{"compound": "4H-SiC", "space_group": "P63mc", "system": "N on C's site next to O on C's site, 4H polytype, charge 0, spin 1/2, on the hexagonal site of C and the quasi-cubic site of C, about Cs symmetry, nucleus: C with 4 Si at 1.87 Å, 1.87 Å from the atom with the most spin, mean of 2 alike", "method": "hybrid DFT (HSE06)", "remark": "this charge is never the stable one", "carbon-13 contact hyperfine coupling [MHz]": 14.4, "anisotropic ¹³C HFC A_aniso (A∥ = A_iso + 2A_aniso) [MHz]": 3.13, "net unpaired spin inside the atomic Voronoi polyhedron [electrons]": 0.038, "l = 0 projected spin population in the atom's PAW sphere [electrons]": 0.002, "l = 1 component of the spin population in the atom's PAW sphere [electrons]": 0.012}